First-principles data

## OH-terminated α-cristobalite SiO2(101) bearing 4.9 single Si–OH groups per square nanometer, C atom (in C2H5Al; bonded to 3 H and Al) of the adsorbed product of the step O-AlMe2* + H → O-AlMe(CH2)* + H2 (earlier: AlMe3 monomer binds at O-H and loses Me as CH4), surface coverage 0.61 nm⁻²
PBEsol ΔSCF on r²SCAN+rVV10 geometries results
remark: not checked against measurements; the product may have lower forms
C 1s core-level shift (CLS) referenced to C coordinated by 3 H and Al in the free AlMe3 molecule: -0.27 eV